DFT results

Calculations on Cu at the Mg position (CuMg) (site 1 of 3) in K2Mg3SiP4 (C2) (1 of 9 replaced) with r2SCAN+SOC yield a substitution energy E_sub of 1.85 eV.

Calculations on ZnGa2Se4 (Cm) with DFT (LDA) yield a DOS near EF (about ±0.4 eV) of 0.120 states/eV per atom.

With PET-OMat-S (machine-learned potential), we obtain for TlGeVCl6 (P312) a G_VRH of 6.00 GPa, a VRH Young's modulus of 16.14 GPa, an elastic constant C11 of 33.30 GPa, an elastic constant C12 of 21.21 GPa, an elastic constant C13 of 11.26 GPa and an elastic constant C33 of 17.28 GPa.

With OFR2, we obtain for Sb at the Ag position (SbAg) in Ti-Ag compound Ti2Ag (I4/mmm) (1 of 9 replaced) (remark: doubtful: it includes the strain energy of another functional's geometry) a substitution energy E_sub of -0.63 eV.

With DFT-HSE06, we obtain for Si at the Al position (SiAl) in silver thallium aluminum sulfide Ag2TlAlS4 (I-4) (1 of 4 replaced) (remark: doubtful: it includes the strain energy of another functional's geometry) a substitution energy E_sub of 2.12 eV.

With DFT-HSE06, we obtain for a (110)-oriented surface of Mg-Au-Sn compound Mg2AuSn (P4/mmm) (t_film = 11.5 Å) (remark: doubtful: it includes the strain energy of another functional's geometry) an E_surf of 0.68 J/m².

With mBEEF, we obtain for Y at the Ca position (YCa) in Ca-Ir-Sn compound Ca2IrSn8 (P4/mmm) (1 of 8 replaced) (remark: doubtful: it includes the strain energy of another functional's geometry) a substitution energy E_sub of -0.27 eV.

With DFT-PBEsol, we obtain for a (101)-oriented surface of Mn-Al compound MnAl (P4/mmm) (t_film = 8.5 Å) a net spin moment of 1.22 μ_B/atom.